With QSGW, we obtain for Ca4ZrN4 (P-1) a least direct gap by QSGW of 3.25 eV.